{"formula": "La₂AgSn", "sg": "P2₁/m, no. 11", "xc": "r2SCAN meta-GGA", "calculated band gap [eV]": 0.00}
{"formula": "Sr₃CaU₂N₆", "sg": "C2/m, no. 12", "xc": "HSE06 hybrid DFT", "calculated band gap [eV]": 1.92}
{"formula": "Ca₂AgOsO₆", "sg": "R3, no. 146", "xc": "HSE06 hybrid DFT", "calculated band gap [eV]": 0.85}
{"formula": "Pb₂GeF₈", "sg": "C2/m, no. 12", "xc": "HSE06 hybrid DFT", "calculated band gap [eV]": 6.03}